| formula | case | functional | remark | result |
|---|---|---|---|---|
| gaseous V(O)Me | name: methyloxovanadium | ωB97M-V//ωB97X-D3(BJ) | - | cation relaxation energy (E_relaxed − E_neutral geometry) -0.38 eV; change in anion energy upon geometry optimization from the neutral structure -0.09 eV |
| gaseous BMe(OtBu) | name: (tert-butoxo)(methyl)boron | ωB97M-V//ωB97X-D3(BJ) | - | cation relaxation energy (E_relaxed − E_neutral geometry) -1.72 eV |
| gaseous SeCl(SMe) | name: chloro(methanethiolato)selenium | ωB97M-V//ωB97X-D3(BJ) | - | cation relaxation energy (E_relaxed − E_neutral geometry) -0.44 eV; change in anion energy upon geometry optimization from the neutral structure -1.31 eV |
| gaseous SiI2 | name: diiodosilylene | ωB97M-V//ωB97X-D3(BJ) | - | cation relaxation energy (E_relaxed − E_neutral geometry) -0.31 eV; change in anion energy upon geometry optimization from the neutral structure -0.27 eV |
| gaseous RuI2(CO)4 | name: tetracarbonyldiiodoruthenium | ωB97M-V//ωB97X-D3(BJ) | - | cation relaxation energy (E_rearranged − E_neutral geometry) -0.61 eV; E_anion(relaxed, weakly bound fragments) − E_anion(neutral geometry) -0.73 eV |
| gaseous HfCp(NH2) | name: amido(cyclopentadienyl)hafnium | ωB97M-V//ωB97X-D3(BJ) | spin-contaminated | cation relaxation energy (E_relaxed − E_neutral geometry) -0.28 eV; change in anion energy upon geometry optimization from the neutral structure -0.02 eV |
| gaseous SbCl2I | name: dichloroiodoantimony | ωB97M-V//ωB97X-D3(BJ) | - | cation relaxation energy (E_relaxed − E_neutral geometry) -0.26 eV; change in anion energy upon geometry optimization from the neutral structure -1.46 eV |
| gaseous InBr | name: indium monobromide | ωB97M-V//ωB97X-D3(BJ) | - | cation relaxation energy (E_relaxed − E_neutral geometry) -0.01 eV; change in anion energy upon geometry optimization from the neutral structure -0.12 eV |
| gaseous ReO3(NH2) | name: amidotrioxorhenium | ωB97M-V//ωB97X-D3(BJ) | - | cation relaxation energy (E_relaxed − E_neutral geometry) -0.29 eV; change in anion energy upon geometry optimization from the neutral structure -0.56 eV |
| gaseous Hf(OMe)2 | name: dimethoxohafnium | ωB97M-V//ωB97X-D3(BJ) | - | cation relaxation energy (E_relaxed − E_neutral geometry) -0.45 eV |
| gaseous ZnPh2 | name: diphenylzinc | ωB97M-V//ωB97X-D3(BJ) | - | cation relaxation energy (E_relaxed − E_neutral geometry) -0.26 eV |
| gaseous SiMeCl2 | name: dichloro(methyl)silicon | ωB97M-V//ωB97X-D3(BJ) | - | cation relaxation energy (E_relaxed − E_neutral geometry) -1.21 eV; change in anion energy upon geometry optimization from the neutral structure -0.90 eV |
| gaseous GaF2Cl | name: chlorodifluorogallium | ωB97M-V//ωB97X-D3(BJ) | - | cation relaxation energy (E_relaxed − E_neutral geometry) -0.65 eV; change in anion energy upon geometry optimization from the neutral structure -1.31 eV |
| gaseous W(CO)4(SMe2) | name: tetracarbonyl(dimethyl sulfide)tungsten | ωB97M-V//ωB97X-D3(BJ) | - | cation relaxation energy (E_relaxed − E_neutral geometry) -0.32 eV; change in anion energy upon geometry optimization from the neutral structure -0.16 eV |
| gaseous [LiF]2 | name: lithium fluoride dimer | ωB97M-V//ωB97X-D3(BJ) | - | cation relaxation energy (E_relaxed − E_neutral geometry) -1.64 eV |
| gaseous Si(vinyl)4 | name: tetravinylsilane | ωB97M-V//ωB97X-D3(BJ) | - | cation relaxation energy (E_rearranged − E_neutral geometry) -2.13 eV |
| gaseous SiCl3(OCH2CF3) | name: trichloro(2,2,2-trifluoroethoxy)silane | ωB97M-V//ωB97X-D3(BJ) | - | cation relaxation energy (E_relaxed − E_neutral geometry) -0.83 eV |
| gaseous HfF4(PH3) | name: tetrafluoro(phosphine)hafnium | ωB97M-V//ωB97X-D3(BJ) | - | energy change on geometry relaxation after vertical ionization of the neutral (cation breaks into loosely associated fragments) -1.88 eV |
| gaseous TiHF3 | name: trifluorohydridotitanium | ωB97M-V//ωB97X-D3(BJ) | - | cation relaxation energy (E_rearranged − E_neutral geometry) -3.29 eV; change in anion energy upon geometry optimization from the neutral structure -0.71 eV |
| gaseous Se(NEtMe)(OH) | name: (ethylmethylamido)(hydroxo)selenium | ωB97M-V//ωB97X-D3(BJ) | the ion is at best metastable | cation relaxation energy (E_relaxed − E_neutral geometry) -0.88 eV |
| gaseous TiCl3(OPh) | name: trichloro(phenoxo)titanium | ωB97M-V//ωB97X-D3(BJ) | - | cation relaxation energy (E_relaxed − E_neutral geometry) -0.47 eV; change in anion energy upon geometry optimization from the neutral structure -0.68 eV |
| gaseous SH | name: sulfanyl radical | ωB97M-V//ωB97X-D3(BJ) | - | cation relaxation energy (E_relaxed − E_neutral geometry) -0.01 eV; change in anion energy upon geometry optimization from the neutral structure 0.00 eV |
| gaseous SnMe3(CH2tBu) | name: trimethyl(neopentyl)tin | ωB97M-V//ωB97X-D3(BJ) | - | cation relaxation energy (E_relaxed − E_neutral geometry) -0.94 eV |
| gaseous AlMe(SH) | name: methyl(sulfanyl)aluminium | ωB97M-V//ωB97X-D3(BJ) | - | cation relaxation energy (E_relaxed − E_neutral geometry) -0.85 eV; change in anion energy upon geometry optimization from the neutral structure -0.37 eV |
| gaseous MnO2 | name: manganese dioxide | ωB97M-V//ωB97X-D3(BJ) | a ground state's spin is unsure; spin-contaminated | cation relaxation energy (E_relaxed − E_neutral geometry) -0.19 eV |
| gaseous FNO2 | name: nitryl fluoride | ωB97M-V//ωB97X-D3(BJ) | - | energy change on geometry relaxation after vertical ionization of the neutral (cation breaks into loosely associated fragments) -1.60 eV |
| gaseous TaCl4(OEt) | name: tetrachloro(ethoxo)tantalum | ωB97M-V//ωB97X-D3(BJ) | - | cation relaxation energy (E_relaxed − E_neutral geometry) -1.14 eV; change in anion energy upon geometry optimization from the neutral structure -0.29 eV |
| gaseous Ir(hfac) | name: (hexafluoroacetylacetonato)iridium | ωB97M-V//ωB97X-D3(BJ) | - | cation relaxation energy (E_relaxed − E_neutral geometry) -0.07 eV |
| gaseous SnH3Br | name: bromotrihydridotin | ωB97M-V//ωB97X-D3(BJ) | - | cation relaxation energy (E_relaxed − E_neutral geometry) -0.36 eV |
| gaseous TaF5(SMe2) | name: (dimethyl sulfide)pentafluorotantalum | ωB97M-V//ωB97X-D3(BJ) | - | energy change on geometry relaxation after vertical ionization of the neutral (cation breaks into loosely associated fragments) -1.30 eV |
| gaseous CF3CF2CHF2 | name: 1,1,1,2,2,3,3-heptafluoropropane | ωB97M-V//ωB97X-D3(BJ) | - | cation relaxation energy (E_relaxed − E_neutral geometry) -1.11 eV |
| gaseous AlF3(CO) | name: carbonyltrifluoroaluminium | ωB97M-V//ωB97X-D3(BJ) | DFT may falsely share the charge between the ion's pieces | energy change on geometry relaxation after vertical ionization of the neutral (cation breaks into loosely associated fragments) -1.20 eV |